First-principles data

Compound  Symmetry  Theory  Remark  Energy relative to the P-6m2 structure [meV/atom]
CaAuAs  P4/nmm  HSE06  doubtful: it includes the strain energy of another functional's geometry  120.8
RbKHgSb  F-43m  WC  doubtful: it includes the strain energy of another functional's geometry  0.87
zirconium monotelluride  Fm-3m  WC  doubtful: it includes the strain energy of another functional's geometry  416.5
MgCdSe2  P3m1  PET-OMAD-S (machine-learned potential)  -  -62.70